Within DFT (LDA), w-Zn0.67Mg0.33O with Na at 4.17% of the metal sites and charge-balancing vacancies at 2.08% of the O sites (fully relaxed Zn30Mg16Na2O47 supercell, one special quasi-random structure) (remark: not checked against measurements) is found to have a static permittivity perpendicular to c (at fixed strain) of 7.41 and a static permittivity along c (at fixed strain) of 8.68. The reaction [S]* + MoCl5 → Cl* + [S]MoCl4* at a full inhibitor layer of benzenethiol (bound by PhSH → C6H5* + S* + ½ H2; 2.0 per nm²) on bare (110) face of tungsten (slab cell with a surface area of 1.48 nm²) was studied in rev-vdW-DF2//r2SCAN+rVV10 (remark: not checked against measurements; from a constrained structure, not a true saddle), where its transition-state energy (relative to the separated reactants) equals -1.06 eV and its activation barrier (from the adsorbed state) equals 0.77 eV. Within r2SCAN-D4//ωB97X-D3(BJ), gaseous RhFCl2 (name: dichlorofluororhodium) is found to have an electronic energy of the singlet relative to the triplet of 0.42 eV and an electronic energy of the quintet relative to the triplet of 0.38 eV. Within PBE0-D3(BJ), the gas-phase reaction InCl2(iPr-amd) → InCl2 + iPr-amd (iPr-amd: N,N'-diisopropylacetamidinato) (remark: not checked against measurements) is found to have a bond dissociation enthalpy at 298 K of 339.8 kJ/mol and a reaction entropy at 298 K and 1 bar of 198 J/(mol K). initially pristine α-MoO3(010) after substitution of 2 F for each of 5.4 O atoms per nm² (A = 1.29 nm² per surface cell) was studied in rev-vdW-DF2//r2SCAN+rVV10 (remark: a rebuilt layer, which a real surface needn't reach; the slab may be too thin), where its shift of the vacuum level from the unmodified surface (against the potential deep in the slab) equals 0.04 eV. Within HSE06-D3(BJ)//r2SCAN+rVV10, the reaction O-H* + MoOF4 → O-MoOF3* + HF at a full inhibitor layer of (dimethylamino)trimethylsilane (bound by SiMe3(NMe2) + H* → SiC3H9* + C2H7N; 2.8 per nm²), less one molecule per cell, on amorphous SiO2 with 4.1 OH/nm² (slab cell with a surface area of 1.45 nm²) (remark: not checked against measurements; one patch of a glass that a learned potential made; the slab has a lower form) is found to have a transition-state energy (relative to the separated reactants) of 0.22 eV, an activation barrier (from the adsorbed state) of 1.01 eV, a shift of the transition-state energy by the inhibitor (inhibited less uninhibited surface, each at its best site) of 0.73 eV, a reaction energy (from the separated reactants to the adsorbed products) of -0.57 eV and a reaction energy (from the separated reactants to the separated products) of 0.01 eV. the gas-phase reaction RhCl(CO)2 + H2 → RhH(CO)2 + HCl was studied in PBE0-D3(BJ) (remark: not checked against measurements; the saddle lies below the separated products; a lower saddle may have been missed; oxidative addition wasn't searched), where its activation enthalpy at 298 K (one step, from separated reactants) equals 28.6 kJ/mol and its activation entropy at 298 K and 1 bar (one step, from separated reactants) equals -109 J/(mol K). Within harmonic transition-state theory on rev-vdW-DF2, Ru(CH2CHCHCH2)(ads) → Ru(CH2CHCCH2)(ads) + H(ads) on the Ru(10-15) surface (remark: this method missed its lab check on barriers) is found to have a log10 of the forward rate constant in s⁻¹ (200 °C) of 4.4, a log10 of the forward rate constant in s⁻¹ (300 °C) of 5.9, a log10 of the forward rate constant in s⁻¹ (400 °C) of 7.0 and a log10 of the backward rate constant in s⁻¹ (300 °C, per site at unit coverages) of 6.1. the reaction chd* → cyclo[CH2CHCHCHCHCH]* + H* on Co(0001) (chd: 1,3-cyclohexadiene) was studied in RPBE//rev-vdW-DF2 (remark: not checked against measurements), where its reaction energy (each species adsorbed separately) equals -0.37 eV. Within rev-vdW-DF2, the decomposition of adsorbed BH2OCH(CH2N(CH3)2)(CH3) to adsorbed BHOCH(CH2N(CH3)2)(CH3) and adsorbed H over Cu(111) (remark: not checked against measurements) is found to have a reaction energy (each species adsorbed separately) of 0.01 eV. OSiO adsorbed on an aluminum-terminated γ-TiAl(110) slab was studied in RPBE//rev-vdW-DF2 (remark: the same calculation in rev-vdW-DF2 missed its lab check), where its formation energy (against H2O(g), SiH4(g) and H2(g)) equals -2.05 eV. Within DFT (r2SCAN), Nb on Ta's site in Ta3N5 (space group Cmcm) (on the 8f site with 6 N neighbours at a mean 2.09 Å) is found to have a Bader charge of the Nb atom (defect charge 0) of 2.53 e. Sr-site-substituted SrTiO3 in the perovskite structure (3 Ba per 4 f.u.) (lowest arrangement found, (110) film clamped to the lattice of SrRuO3, space group Pmm2) was studied in r2SCAN+rVV10 (remark: not checked against measurements; for one orientation of the dopants), where its share of O in the valence band edge equals 0.99, its share of Ti in the conduction band edge equals 0.93 and its share of O in the conduction band edge equals 0.05. *CH2CN → *CHCN + *H on RuAl(100) (Al-terminated) was studied in optB88-vdW//rev-vdW-DF2 (remark: not checked against measurements), where its reaction energy (each species adsorbed separately) equals 0.34 eV. The reaction O-H* + Hf(MeCp)2Me(OMe) → O-Hf(MeCp)2Me* + MeOH (Hf(MeCp)2Me(OMe) = methoxo(methyl)bis(methylcyclopentadienyl)hafnium) at a full inhibitor layer of bis(dimethylamino)dimethylsilane (bound by SiMe2(NMe2)2 + H* → SiC4H12N* + C2H7N; 1.7 per nm²) on amorphous HfO2 with 6.7 OH/nm² (slab cell with a surface area of 1.19 nm²) was studied in optB88-vdW//r2SCAN+rVV10 (remark: not checked against measurements; a surface atom is drawn up, over an unknown barrier; from a constrained structure, not a true saddle; one patch of a glass that a learned potential made), where its transition-state energy (relative to the separated reactants) equals 0.88 eV, its activation barrier (from the adsorbed state) equals 1.86 eV and its shift of the transition-state energy by the inhibitor (inhibited less uninhibited surface, each at its best site) equals 1.65 eV. Within scalar-relativistic ωB97M-V, an isolated neutral Mn–Hg atom pair (spin-polarized (unrestricted), lowest state found) (remark: unlike r2SCAN's) is found to have a net number of unpaired spins (0.6 Å apart) of 1, a net number of unpaired spins (0.7 Å apart) of 1, a net number of unpaired spins (0.8 Å apart) of 1, a net number of unpaired spins (0.9 Å apart) of 1 and a net number of unpaired spins (1.5 Å apart) of 3.